low-cristobalite SiO<sub>2</sub>(101) with 4.9 single silanol groups per square nanometre, reaction O-H* + CoCp2 → O-Co(C5H5)* + CpH (first ligand exchange), in-plane supercell area 1.63 nm²
functional: rev-vdW-DF2//r²SCAN+rVV10
remark: r2SCAN+rVV10 missed its lab check on barriers; a higher saddle may lie on the way; a spin crossing wasn't calculated
activation barrier (from the adsorbed state): 1.21 eV
transition-state energy (relative to the separated reactants): 0.58 eV
reverse barrier (from the adsorbed products): 0.76 eV

Si(111), with one H on each top Si atom, etch step (*Si)SiI3 + HF(g) + H2O(g) → *SiH + H2O(g) + SiI3F(g) (HF breaking the last Si-Si back bond, with H2O as the proton's relay), 1.15 nm² cell
functional: r²SCAN+rVV10
remark: this method missed its lab check on barriers; the saddle covers only part of the step
activation barrier (from the adsorbed state): 1.92 eV
transition-state energy (relative to the separated reactants): 1.08 eV
reverse barrier (from the adsorbed products): 2.52 eV